{"formula": "PtPdSe2S2", "sg": "P21/c", "case": "(001) surface, 5.6 Å film", "xc": "TPSS", "VBM depth below vacuum [eV]": 5.13}
{"formula": "MgBe₃O₄", "sg": "Cm", "case": "(010) slab, 7.1 Å thick film", "xc": "PBE0@PBE", "VBM depth below vacuum [eV]": 7.58}
{"formula": "In₂SeS", "sg": "P6₃mc", "case": "two-dimensional structure, 3-layer", "xc": "LDA", "remark": "doubtful", "VBM depth below vacuum [eV]": 6.15}
{"formula": "HgZnTe₂", "sg": "P3m1", "case": "(112̄0) slab, 6.8 Å thick film", "xc": "PBE", "VBM depth below vacuum [eV]": 5.34}
{"formula": "ScGaN₂", "sg": "P3m1", "case": "(112̄0) slab, 8.5 Å thick film", "xc": "PBEsol", "VBM depth below vacuum [eV]": 4.21}
{"formula": "Al2SeS", "sg": "R3m", "case": "sheet, 1 layer", "xc": "MS2", "VBM depth below vacuum [eV]": 6.36}
{"formula": "galena (PbS)", "sg": "Fm-3m", "case": "(001) surface, 11.8 Å film", "xc": "PBEsol", "VBM depth below vacuum [eV]": 4.43, "measured": "PbS (Fm-3m): ionisation energy 5 eV (photoemission threshold)"}
{"formula": "quartz-type germanium(IV) oxide", "case": "(0001) slab, 5.6 Å thick film", "xc": "HSE06@PBE", "VBM depth below vacuum [eV]": 9.37}
{"formula": "scheelite-type lutetium vanadate", "case": "(001) slab, 8.2 Å thick film", "xc": "PBE", "VBM depth below vacuum [eV]": 7.36}
{"formula": "MgZnO₂", "sg": "Pmn2₁", "case": "(100) slab, 9.8 Å thick film", "xc": "HSE06@PBE", "VBM depth below vacuum [eV]": 7.22}
{"formula": "ScSbTe₃", "sg": "P2/m", "case": "two-dimensional structure, 1L", "xc": "LDA", "VBM depth below vacuum [eV]": 5.44}
{"formula": "GeSi₂C₂Sn", "sg": "P3m1", "case": "(112̄0) slab, 3.5 Å thick film", "xc": "PBEsol", "VBM depth below vacuum [eV]": 5.09}
{"formula": "BiSbSe3", "sg": "R3m", "case": "sheet, 1 layer", "xc": "r²SCAN+D3(BJ)", "remark": "doubtful", "VBM depth below vacuum [eV]": 5.81}
{"formula": "muriate of potash", "case": "thin (001)-oriented layer, thickness ≈ 12 Å, Tl substituted for the outermost K", "xc": "LDA", "VBM depth below vacuum [eV]": 5.58}
{"formula": "Ga₈Te₃SeS₄", "case": "two-dimensional structure", "xc": "LDA", "remark": "doubtful", "VBM depth below vacuum [eV]": 5.84}
{"formula": "PbCdTe₂", "sg": "R3̄m", "case": "(101̄0) slab, 3.9 Å thick film", "xc": "PBE", "VBM depth below vacuum [eV]": 4.21}
{"formula": "SrCaTi2O6", "sg": "I-42m", "case": "(100) surface, 5.4 Å film", "xc": "PBEsol", "VBM depth below vacuum [eV]": 5.68}
{"formula": "PbZnO₂", "sg": "P4mm", "case": "two-dimensional structure, 3-layer", "xc": "r²SCAN+rVV10", "remark": "doubtful", "VBM depth below vacuum [eV]": 4.30}
{"formula": "gallium monosulfide", "case": "point defect S_Ga× in a sheet, supercell of 36 atoms", "xc": "PBE", "remark": "doubtful", "VBM depth below vacuum [eV]": 6.07}
{"formula": "In3Al2As4Sb", "sg": "Cm", "case": "(010) surface, 8.5 Å film", "xc": "PBEsol", "VBM depth below vacuum [eV]": 5.05}
{"formula": "HgCdSe2", "case": "(11-20) film, about 9 Å thick, with S for the outermost Se", "xc": "HSE03", "VBM depth below vacuum [eV]": 6.18}
{"formula": "Sc₂SnO₅", "sg": "Cmcm", "case": "(001) slab, 10.4 Å thick film", "xc": "LDA", "VBM depth below vacuum [eV]": 5.68}
{"formula": "silicon(IV) oxide", "case": "thin (0001)-oriented layer, thickness ≈ 7 Å", "xc": "PBEsol+D3(BJ)", "VBM depth below vacuum [eV]": 8.66}
{"formula": "SiGe", "sg": "R3̄m", "case": "(112̄0) slab, d_slab = 3.9 Å, hydrogen termination", "xc": "PBEsol", "VBM depth below vacuum [eV]": 4.97}